Calculated properties

tetragonal Ba5SrLu4O10Te2 (No. 107) / DFT-r2SCAN / ΔE_mix vs. P4/mmm Sr3Lu2O5Te and P4/mmm Ba3Lu2O5Te: -8.382 meV/atom